Computed values

According to LAK, an Au-for-Si substitution (Au_Si) in tetragonal hafnium silicide (Hf3Si2) (space group P4/mbm) (on 1 of 12 sublattice sites) has a density of states within about 0.4 eV of the Fermi level of 0.609 states/eV per atom.

At the r2SCAN+SOC level, a Hf-for-La substitution (Hf_La) in rhombohedral La2Ru3Ni intermetallic (space group R-3m) (on 1 of 8 sublattice sites) shows a substitution energy of -0.06 eV.

At the PET-OMAD-S (machine-learned potential) level, the (1 1 0) face of cubic HfIrCuAl intermetallic (space group F-43m) (6.6 Å thick layer) shows a surface energy of 1.73 J/m².

At the HSE12s level, orthorhombic Cu2GeS3 (space group Imm2) (remark: doubtful: the average over energy may be far from the value at the Fermi level itself, and can even change the other way) shows a density of states within about 0.4 eV of the Fermi level of 0.006 states/eV per atom.

According to GGA-PBEsol, triclinic Y3CuAl3 intermetallic (space group P-1) has a density of states within about 0.4 eV of the Fermi level of 0.889 states/eV per atom.

According to r²SCAN, a neutral N vacancy (V_N) (site 2 of 3) in monoclinic Al4N3P (space group Pm) (32-atom host supercell) has a mean outward shift of the defect site's first shell of neighbours of 0.078 Å and a largest shift of a host atom of 0.222 Å.

At the r2SCAN+rVV10 level, a neutral Mo vacancy in MoFe4Pt (space group F-43m) (24-atom cell, from the pure elements) (remark: doubtful) shows a defect formation energy of 2.59 eV.

At the HSE level, a neutral Mg vacancy (V_Mg) in hexagonal Ca2Mg3Zn intermetallic (space group P63/mmc) (36-atom host supercell) shows a density of states within about 0.4 eV of the Fermi level of 0.489 states/eV per atom.

According to HISS+SOC, the (1 0 0) face of tetragonal Sr4BiTe2Br (space group I4/mmm) (13.2 Å thick layer) has an ionization potential of 3.71 eV.

At the TASK level, a Ta-for-Fe substitution (Ta_Fe) in tetragonal FePt3 intermetallic (space group P4/mmm) (on 1 of 8 sublattice sites) shows a density of states within about 0.4 eV of the Fermi level of 0.606 states/eV per atom, a spin polarisation near the Fermi level of -3.93 %, a net spin moment of the cell of 5.234 μB and a largest spin moment on one atom of 3.719 μB.

According to HISS, the (10-10) surface of LiCrSe2 (space group P-3m1) (9.5 Å film) has an electron affinity of 5.02 eV.

According to vdW-DF-cx, the (11-20) surface of CsSnSbBr6 (space group P312) (7.4 Å film) has an ionization potential of 6.39 eV.

According to GGA-PBEsol, tetragonal SrCu2B2O6 (space group I4/mcm) (remark: not the ground state) has a largest spin moment on one atom of 0.607 μB.

According to r²SCAN, the (10-11) face of rhombohedral Mn3Ga4 intermetallic (space group R-3m) (3.5 Å thick layer) has a work function of 4.10 eV.

According to r2SCAN+D3(BJ), tetragonal MgAgBi intermetallic (space group P4/nmm) has a density of states within about 0.4 eV of the Fermi level of 0.175 states/eV per atom.

According to GGA-PBEsol, a neutral Mo vacancy (next to 3 N) in Ti2Mo6CN3 (space group C2) (36-atom cell) has a density of states within about 0.4 eV of the Fermi level of 0.529 states/eV per atom.

At the GGA-PBEsol level, orthorhombic MgPt4Ni3Pd intermetallic (space group Fmm2) shows a mean distance from Ni to its 12 nearest neighbours of 2.655 Å.

At the OFR2 level, a Nb-for-In substitution (Nb_In) in D019 Ti3In (space group P63/mmc) (on 1 of 6 sublattice sites) shows a substitution energy of 1.21 eV.

According to r2SCAN+D3(BJ), a neutral Pt vacancy (V_Pt) (site 2 of 2) in trigonal Ti2Pt2SSe7 (space group P3m1) (36-atom host supercell) has a mean outward shift of the defect site's first shell of neighbours of -0.197 Å and a largest shift of a host atom of 0.610 Å.

At the BEEF-vdW level, triclinic PdSiGe2P2 (space group P1) shows a density of states within about 0.4 eV of the Fermi level of 0.169 states/eV per atom.

At the HSEsol level, the (11-20) face of C40 TaSi2 (5.6 Å thick layer) shows a density of states within about 0.2 eV of the Fermi level of 0.354 states/eV per atom.

At the DFT-LDA level, a nanosheet of tin selenide (SnSe2) shows an electron affinity of 5.43 eV.

According to MACE-MPA-0 (machine-learned potential), tetragonal rubidium gold oxide (RbAuO) (space group I4/mmm) has an elastic constant C44 of 6.75 GPa, a Poisson's ratio (Hill average) of 0.323, a longitudinal speed of sound in a polycrystal of 2.597 km/s, a transverse speed of sound in a polycrystal of 1.328 km/s and an elastic Debye temperature of 150.8 K.

At the r²SCAN level, the (1 0 0) face of monoclinic Hf3AuGa3 intermetallic (space group C2/m) (9.6 Å thick layer) shows a mean distance to the nearest neighbour of 2.669 Å, a distance between the film's outermost nuclei of 9.319 Å and a shortest distance between two atoms of 2.525 Å.